Computed values

formula & symmetry & case & theory & remark & largest spin moment on one atom [μB] \\
\hline
CrCl3 & - & sheet & LDA & - & 2.767 \\
IrPbNaH$_{6}$ & F-43m & manganese dopant on an iridium site (MnIr), substituted fraction x = 1/4 & r²SCAN & doubtful & 1.800 \\
CrCs$_{2}$F$_{6}$(1 1 0) & Fm-3m & 12.6 Å thick layer & r2SCAN+rVV10 & - & 1.710 \\
half-Heusler BiPdGd(1 1 0) & - & 4.7 Å thick layer & HSE06 & - & 7.060 \\
FeB$_{2}$O$_{4}$ & C2/c & - & r²SCAN & not the ground state & 3.617 \\
monoclinic TbHO$_{2}$(0 1 0) & - & 3.6 Å thick layer & HSEsol & - & 5.879 \\
Cs2RbFeF6 & Fm-3m & (110) surface, 13.0 Å film & HSE06 & - & 4.271 \\
SiO$_{2}$ (silicon(IV) oxide) & I-42d & iron dopant on a silicon site (FeSi), dopant: Fe, 25% & WC & doubtful: the cells may differ in a second way, such as a distortion that only some of them made, so their differences needn't come from the stated change & 3.132 \\
VScO$_{3}$ & Pnma & - & GAM & - & 1.890 \\
FeLaBa$_{2}$O$_{6}$ & Fm-3m & - & HLE16 & not the ground state & 2.994 \\
Ru$_{3}$Sr$_{6}$O$_{14}$ & P3 & - & PBEsol & not the ground state & 1.573 \\
Mn$_{2}$NbS$_{6}$ & C2/m & 2D sheet, number of layers: 2 & HSE06+D3(BJ) & - & 3.470 \\